Computed values

h-BN, hydrogen in an interstitial position next to a boron-on-nitrogen antisite, at the measured lattice, charge +1 / DFT-r2SCAN / average net Bader charge of 2 boron atoms at a distance of 3.7 Å from the defect centre 2.22 e